First-principles data

- Au2RuLa3 (space group Cmmm), 99Ru Mössbauer parameters: r2SCAN Ru Mössbauer shift δ (w.r.t. Ru metal) -0.03 mm/s, e²qQ for Ru -0.25 mm/s, main component V_zz of the EFG tensor at Ru -3.24 ×10²¹ V/m², Ru quadrupolar asymmetry parameter η_Q 0.34
- ZnIrRu (space group I4mm), 99Ru Mössbauer parameters: r2SCAN Ru Mössbauer shift δ (w.r.t. Ru metal) -0.20 mm/s, e²qQ for Ru -0.19 mm/s, main component V_zz of the EFG tensor at Ru -2.50 ×10²¹ V/m², Ru quadrupolar asymmetry parameter η_Q 0.00
- La2Ni3Ru (space group R-3m), 99Ru Mössbauer spectrum: r2SCAN Ru Mössbauer shift δ (w.r.t. Ru metal) -0.01 mm/s, e²qQ for Ru -0.79 mm/s, main component V_zz of the EFG tensor at Ru -10.1 ×10²¹ V/m², Ru quadrupolar asymmetry parameter η_Q 0.00
- Er2Mg3Ru (space group P4/mmm), 99Ru Mössbauer spectrum: r2SCAN Ru Mössbauer shift δ (w.r.t. Ru metal) -0.04 mm/s, e²qQ for Ru 0.51 mm/s, main component V_zz of the EFG tensor at Ru 6.56 ×10²¹ V/m², Ru quadrupolar asymmetry parameter η_Q 0.00
- CuRuNiSi (space group F-43m), 99Ru Mössbauer parameters: r2SCAN Ru Mössbauer shift δ (w.r.t. Ru metal) -0.39 mm/s, e²qQ for Ru 0.00 mm/s
- Zn4RuNb (space group F-43m), 99Ru Mössbauer parameters: r2SCAN Ru Mössbauer shift δ (w.r.t. Ru metal) -0.58 mm/s, e²qQ for Ru 0.00 mm/s
- IrRuMg4Ge2 (space group P-6m2), 99Ru Mössbauer parameters: r2SCAN Ru Mössbauer shift δ (w.r.t. Ru metal) -0.30 mm/s, e²qQ for Ru -0.59 mm/s, main component V_zz of the EFG tensor at Ru -7.60 ×10²¹ V/m², Ru quadrupolar asymmetry parameter η_Q 0.00
- RuErSr2O6 double perovskite, 99Ru Mössbauer parameters: r2SCAN Ru Mössbauer shift δ (w.r.t. Ru metal) 0.08 mm/s, e²qQ for Ru 0.03 mm/s, main component V_zz of the EFG tensor at Ru 0.44 ×10²¹ V/m², Ru quadrupolar asymmetry parameter η_Q 0.97
- RuCaSb2 (space group P4/nmm), 99Ru Mössbauer parameters: r2SCAN Ru Mössbauer shift δ (w.r.t. Ru metal) -0.59 mm/s, e²qQ for Ru 0.25 mm/s, main component V_zz of the EFG tensor at Ru 3.23 ×10²¹ V/m², Ru quadrupolar asymmetry parameter η_Q 0.00
- AlGaRu4Fe2 (space group P4/mmm), 99Ru Mössbauer parameters: r2SCAN Ru Mössbauer shift δ (w.r.t. Ru metal) -0.34 mm/s
- RuCs2Cl4F2 (space group I4/mmm), 99Ru Mössbauer parameters: r2SCAN+rVV10 Ru Mössbauer shift δ (w.r.t. Ru metal) -0.30 mm/s, e²qQ for Ru 1.27 mm/s, main component V_zz of the EFG tensor at Ru 16.4 ×10²¹ V/m², Ru quadrupolar asymmetry parameter η_Q 0.00
- PtRuCaGe2 (space group I-4m2), 99Ru Mössbauer parameters: r2SCAN Ru Mössbauer shift δ (w.r.t. Ru metal) -0.57 mm/s, e²qQ for Ru -0.22 mm/s, main component V_zz of the EFG tensor at Ru -2.84 ×10²¹ V/m², Ru quadrupolar asymmetry parameter η_Q 0.00
- Y2Ru2Ir3B4 (space group Fmmm), 99Ru Mössbauer spectrum: r2SCAN Ru Mössbauer shift δ (w.r.t. Ru metal) -0.31 mm/s, e²qQ for Ru 0.37 mm/s, main component V_zz of the EFG tensor at Ru 4.76 ×10²¹ V/m², Ru quadrupolar asymmetry parameter η_Q 0.61
- Ru2CaSiC (space group Cmcm), 99Ru Mössbauer parameters: r2SCAN Ru Mössbauer shift δ (w.r.t. Ru metal) -0.11 mm/s, e²qQ for Ru -0.74 mm/s, main component V_zz of the EFG tensor at Ru -9.54 ×10²¹ V/m², Ru quadrupolar asymmetry parameter η_Q 0.67
- RuSc2La (space group P4/mmm), 99Ru Mössbauer parameters: r2SCAN Ru Mössbauer shift δ (w.r.t. Ru metal) -0.02 mm/s, e²qQ for Ru 0.50 mm/s, main component V_zz of the EFG tensor at Ru 6.44 ×10²¹ V/m², Ru quadrupolar asymmetry parameter η_Q 0.00
- AuRuSb6 (space group C2/m), 99Ru Mössbauer parameters: r2SCAN+rVV10 Ru Mössbauer shift δ (w.r.t. Ru metal) -0.48 mm/s, e²qQ for Ru 0.17 mm/s, main component V_zz of the EFG tensor at Ru 2.22 ×10²¹ V/m², Ru quadrupolar asymmetry parameter η_Q 0.48
- Al4RuSc5 (space group P4/mmm), 99Ru Mössbauer parameters: r2SCAN Ru Mössbauer shift δ (w.r.t. Ru metal) -0.09 mm/s, e²qQ for Ru 0.03 mm/s, main component V_zz of the EFG tensor at Ru 0.42 ×10²¹ V/m², Ru quadrupolar asymmetry parameter η_Q 0.00
- Pt2Ru2La5 (space group Cmce), 99Ru Mössbauer parameters: r2SCAN Ru Mössbauer shift δ (w.r.t. Ru metal) 0.10 mm/s, e²qQ for Ru -0.46 mm/s, main component V_zz of the EFG tensor at Ru -5.89 ×10²¹ V/m², Ru quadrupolar asymmetry parameter η_Q 0.19
- SrRuPdAs2 (space group I-4m2), 99Ru Mössbauer spectrum: r2SCAN Ru Mössbauer shift δ (w.r.t. Ru metal) -0.57 mm/s, e²qQ for Ru -0.15 mm/s, main component V_zz of the EFG tensor at Ru -1.99 ×10²¹ V/m², Ru quadrupolar asymmetry parameter η_Q 0.00
- Ga4RuY2Ge2 (space group I4/mmm), 99Ru Mössbauer parameters: r2SCAN Ru Mössbauer shift δ (w.r.t. Ru metal) -0.33 mm/s, e²qQ for Ru 0.07 mm/s, main component V_zz of the EFG tensor at Ru 0.91 ×10²¹ V/m², Ru quadrupolar asymmetry parameter η_Q 0.00
- RuIr (space group Pmma), 99Ru Mössbauer spectrum: r2SCAN Ru Mössbauer shift δ (w.r.t. Ru metal) -0.14 mm/s, e²qQ for Ru 0.02 mm/s, main component V_zz of the EFG tensor at Ru 0.30 ×10²¹ V/m², Ru quadrupolar asymmetry parameter η_Q 0.71
- Sc2FeRu4RhB2 (space group P4/mbm), 99Ru Mössbauer spectrum: r2SCAN Ru Mössbauer shift δ (w.r.t. Ru metal) -0.16 mm/s, e²qQ for Ru 0.29 mm/s, main component V_zz of the EFG tensor at Ru 3.70 ×10²¹ V/m², Ru quadrupolar asymmetry parameter η_Q 0.14
- RuRhZnSb (space group F-43m), 99Ru Mössbauer spectrum: r2SCAN Ru Mössbauer shift δ (w.r.t. Ru metal) -0.78 mm/s, e²qQ for Ru 0.00 mm/s
- RuNi5Cr2 (space group Immm), 99Ru Mössbauer parameters: r2SCAN Ru Mössbauer shift δ (w.r.t. Ru metal) 0.05 mm/s, e²qQ for Ru 0.34 mm/s, main component V_zz of the EFG tensor at Ru 4.36 ×10²¹ V/m², Ru quadrupolar asymmetry parameter η_Q 0.33
- LaMnRu (space group Imma), 99Ru Mössbauer spectrum: r2SCAN Ru Mössbauer shift δ (w.r.t. Ru metal) -0.09 mm/s, e²qQ for Ru 1.18 mm/s, main component V_zz of the EFG tensor at Ru 15.2 ×10²¹ V/m², Ru quadrupolar asymmetry parameter η_Q 0.27
- RuSnS (space group P2_1/c), 99Ru Mössbauer parameters: r2SCAN Ru Mössbauer shift δ (w.r.t. Ru metal) -0.44 mm/s, e²qQ for Ru 0.28 mm/s, main component V_zz of the EFG tensor at Ru 3.62 ×10²¹ V/m², Ru quadrupolar asymmetry parameter η_Q 0.98
- InRuCoSc (space group F-43m), 99Ru Mössbauer parameters: r2SCAN Ru Mössbauer shift δ (w.r.t. Ru metal) -0.40 mm/s, e²qQ for Ru -0.07 mm/s, main component V_zz of the EFG tensor at Ru -0.88 ×10²¹ V/m², Ru quadrupolar asymmetry parameter η_Q 0.00
- Ru2YSiC (space group Cmcm), 99Ru Mössbauer parameters: r2SCAN Ru Mössbauer shift δ (w.r.t. Ru metal) -0.12 mm/s, e²qQ for Ru -0.65 mm/s, main component V_zz of the EFG tensor at Ru -8.42 ×10²¹ V/m², Ru quadrupolar asymmetry parameter η_Q 0.52
- Ru2YBa3O9 (space group P-3m1), 99Ru Mössbauer parameters: r2SCAN Ru Mössbauer shift δ (w.r.t. Ru metal) -0.14 mm/s, e²qQ for Ru -0.08 mm/s, main component V_zz of the EFG tensor at Ru -1.09 ×10²¹ V/m², Ru quadrupolar asymmetry parameter η_Q 0.00
- RuNb7 (space group I4/mmm), 99Ru Mössbauer parameters: r2SCAN Ru Mössbauer shift δ (w.r.t. Ru metal) 0.05 mm/s, e²qQ for Ru 0.14 mm/s, main component V_zz of the EFG tensor at Ru 1.87 ×10²¹ V/m², Ru quadrupolar asymmetry parameter η_Q 0.00
- Heusler Ru2TaGa (space group Fm-3m), 99Ru Mössbauer spectrum: r2SCAN Ru Mössbauer shift δ (w.r.t. Ru metal) -0.38 mm/s, e²qQ for Ru 0.00 mm/s
- ZnRuHf2 (space group P4/mmm), 99Ru Mössbauer parameters: r2SCAN Ru Mössbauer shift δ (w.r.t. Ru metal) 0.08 mm/s, e²qQ for Ru 0.13 mm/s, main component V_zz of the EFG tensor at Ru 1.70 ×10²¹ V/m², Ru quadrupolar asymmetry parameter η_Q 0.00